Formula, Symmetry, Functional, Remark, Heat of formation [eV atom⁻¹]
K2SrPb2Se4, "C2/m, #12", GGA-PBEsol, -, -1.02
Zn2HfTiO6, "R3, #146", r2SCAN+rVV10, -, -2.80
SrPd2As2, "I4/mmm, #139", GGA-PBEsol, -, -0.79
LuHfNO2, "I2_12_12_1, #24", LAK, doubtful: it includes the strain energy of another functional's geometry, -3.09
SrHfPd2Al, I-4m2, MACE-MPA-0 (machine-learned potential), -, -0.63
Al6As5Sb, "P-4m2, #115", r2SCAN+rVV10, -, -0.52
SrMg2Zr2O7, "Imm2, #44", GGA-PBEsol, -, -3.12
La3LuSe4F4, "Imm2, #44", r²SCAN, -, -3.20
Ga2Al3P3As2, "Imm2, #44", rSCAN, doubtful: it includes the strain energy of another functional's geometry, -0.62
C15 Cr2Zr, "Fd-3m, #227", optPBE-vdW, -, -0.04
Ni3PtSi8, Pm-3m, r²SCAN, -, -0.34
Zn6SeTe5, "P3m1, #156", LDA, -, -0.45
InMoO4F, "C2/m, #12", r2SCAN+D3(BJ), doubtful: it includes the strain energy of another functional's geometry, -2.18
SrCaMg4Al2Sn2, "Amm2, #38", r2SCAN+D3(BJ), doubtful: it includes the strain energy of another functional's geometry, -0.34
Cd3Te2Se, "Cm, #8", LDA, doubtful: it includes the strain energy of another functional's geometry, -0.39
YSc3Ge4, "Cm, #8", r²SCAN, -, -0.91